When VYSe₄ [I4₁/amd, tetragonal] is calculated with MS2, the electron effective mass is 0.62 m₀.

We ran DFT (PBEsol) on Sc₂SSe₂ [Immm, orthorhombic] (-1.5% biaxial strain in the (001) plane) and found that its mean atomic volume is 21.7 Å³/atom.

When CuLaMgP₂ [P3m1, trigonal] is calculated with PET-OMAD-S (machine-learned potential), the mean atomic volume is 19.9 Å³/atom.

We ran hybrid DFT (HSE06) on Ni₅Nb [P6̄2m, hexagonal] and found that its K0 is 224 GPa.

When ZrSn5O3 [P31m] is calculated with PET-OMat-S (machine-learned potential) (remark: without LO-TO splitting), the highest optical phonon frequency at Γ is 596 1/cm.

When In₂NaI₂Cl [C2/c, monoclinic] is calculated with WC (remark: doubtful: it includes the strain energy of another functional's geometry), the NaIn₂I₃–NaIn₂Cl₃ mixing energy (Immm endmembers as reference) is -17.53 meV per atom.

We ran B3LYP on FeMg₂H₆ [Fm3̄m, cubic] (at 5 GPa) and found that its computed bandgap is 4.63 eV.

When BiTe [Fm3̄m, cubic] is calculated with DFT-LDA, the density of states within about 0.2 eV of the Fermi energy is 0.740 states/eV per atom and the mean magnitude of the group velocity on the Fermi surface is 12.52 10⁵ m/s.

When AuNi₄ [R3̄m, rhombohedral] (at 6 GPa) is calculated with DFT-LDA, the computed bandgap is 0.00 eV.

When PdTe2Se3 [Pm] is calculated with HISS+SOC, the computed bandgap is 0.00 eV.

When ScSi₂TaO₈ [I4̄, tetragonal] is calculated with PBE0, the computed bandgap is 5.95 eV.

We ran DFT (r2SCAN) on Li₂RbCsI₄ [Imm2, orthorhombic] (-2% biaxial strain in the (100) plane) and found that its lowest ω_opt(Γ) (< 0 if imaginary) is 15.65 1/cm, its mean high-frequency relative permittivity is 2.965 and its polarization-averaged long-wavelength refractive index is 1.722.

We ran MACE-MPA-0 (machine-learned potential) on PdCoNb₄Ti₆ [I4/mmm, tetragonal] and found that its S-wave velocity of the polycrystalline material is 1.697 km s⁻¹ and its Debye temperature from elastic wave velocities is 225.3 K.

When TaNiSi [F-43m] is calculated with DFT (PBEsol), the K0 is 203 GPa.

When Na2HgBr2Cl2 [Cmmm] is calculated with BEEF-vdW, the computed bandgap is 1.83 eV.

We ran DFT (r2SCAN) on CdZn₃Be₂Se₂Te₄ [C2, monoclinic] (remark: without LO-TO splitting) and found that its highest optical phonon frequency at Γ is 458 1/cm.

When half-Heusler InLiGe is calculated with PET-OMAD-S (machine-learned potential), the mean atomic volume is 20.7 Å³/atom.

We ran DFT (r2SCAN) on As2OSeS [P1] (remark: without LO-TO splitting) and found that its highest optical phonon frequency at Γ is 750 1/cm.

When AgPdYMg [F4̄3m, cubic] is calculated with SevenNet-l3i5 (machine-learned potential), the K0 is 77 GPa.

We ran DFT (r2SCAN) on PtBi₃In₆ [Cm, monoclinic] and found that its density of states within about 0.4 eV of the Fermi energy is 0.425 states/eV per atom and its highest Γ-point phonon frequency of the simulation cell is 153.9 1/cm.

When AlGaIn₂P₃Sb [Cm, monoclinic] (+1% biaxial strain in the (001) plane) is calculated with PET-OMAD-S (machine-learned potential), the lowest ω_opt(Γ) (< 0 if imaginary) is 53.83 1/cm.

When NbWC [P3m1] is calculated with DFT (r2SCAN), the density of states within about 0.2 eV of the Fermi energy is 0.350 states/eV per atom, the mean magnitude of the group velocity on the Fermi surface is 6.589 10⁵ m/s, the Drude plasma energy ħω_p averaged over directions is 5.757 eV, the bare in-plane plasma frequency ωp,ab is 5.538 eV, the ωp ∥ c is 6.171 eV and the mean ρ0 × λ over crystal directions is 10.67 10⁻¹⁶ Ω m².

When Cu₂TaMg [P4/mmm, tetragonal] is calculated with hybrid DFT (HSE06), the heat of formation is 0.07 eV atom⁻¹.

When InCuGeS₄ [I4̄, tetragonal] (+2% biaxial strain in the (100) plane) is calculated with DFT (PBEsol) (remark: doubtful), the mean high-frequency relative permittivity is 7.930 and the polarization-averaged long-wavelength refractive index is 2.816.

We ran GFN1-xTB (tight binding) on PbSiGe₆ [I4̄, tetragonal] (+1% biaxial strain in the (001) plane) and found that its density of states within about 0.2 eV of the Fermi energy is 0.035 states/eV per atom, its E_strained − E_unstrained is 1.431 meV per atom and its direction-averaged in-plane stress σip (positive for tension) is 0.896 GPa.

When Au [Fm-3m] is calculated with vdW-DF2, the density of states within about 0.4 eV of the Fermi energy is 0.302 states/eV per atom, the Drude plasma energy ħω_p averaged over directions is 8.416 eV and the mean ρ0 × λ over crystal directions is 9.474 10⁻¹⁶ Ω m². Measurements on it find a plasma energy of 9.03 eV.

We ran PBE0 on ZnCd₃S₃Te [P3m1, trigonal] (+1.5% biaxial strain in the (0001) plane) and found that its computed bandgap is 1.36 eV.

We ran DFT (PBEsol) on Co₂RuFeZr₂Sc₂ [I4mm, tetragonal] (+2.4% biaxial strain in the (001) plane, other dimensions held) and found that its density of states within about 0.2 eV of the Fermi energy is 0.422 states/eV per atom, its E_strained − E_unstrained is 20.25 meV per atom and its direction-averaged in-plane stress σip (positive for tension) is 8.326 GPa.

We ran PET-OMat-S (machine-learned potential) on Ni₂AgRu₃ [P3m1, trigonal] and found that its K0 is 201 GPa.

We ran optB88-vdW on Mn₂Ni₃Co [P2/m, monoclinic] (remark: not the ground state) and found that its net magnetization is 1.28 μB per atom.

When AlGaIn₂Sb₄ [I4̄, tetragonal] is calculated with DFT (r2SCAN), the crystallographic density Dx is 5.277 g/cm^3, the ⟨dNN⟩ is 2.708 Å, the a-axis lattice constant is 6.359 Å, the c-axis lattice parameter is 12.66 Å and the Sb–neighbour distance averaged over the 4 closest atoms is 2.752 Å.

When Zr2AuCu [Cmmm] is calculated with MS-PBEl, the mean atomic volume is 18.4 Å³/atom.